First-principles data

HgGeS (10-2) (P21/m)
functional: r²SCAN+rVV10
surface energy per unit area: 0.30 J m⁻²

LiCr3O13P3 (100) (P21/m)
functional: r²SCAN
surface energy per unit area: 0.75 J m⁻²

La2ThH6 (I4/mmm)
functional: r²SCAN
modulus of rigidity: 38 GPa
elastic modulus (E): 97 GPa

PbSiTe3 (P-31m)
functional: r²SCAN+rVV10
modulus of rigidity: 5 GPa
elastic modulus (E): 14 GPa

P2Te3 (C2/m)
functional: r²SCAN+rVV10
crystal density: 5.31 g/cm^3
energy relative to competing phases: 142 meV/atom
atomisation energy per atom: 2.77 eV/atom

Hf2TcCo (Fm-3m), (331) surface
functional: r²SCAN
surface energy per unit area: 2.65 J m⁻²

V3GaN (Cmcm)
functional: r²SCAN
calculated energy band gap: 0.00 eV

TmTlTe2 (R-3m)
functional: HSE06+D3
remark: 4f levels left out
calculated minimum direct band gap: 1.88 eV
calculated E_g (with SOC): 0.60 eV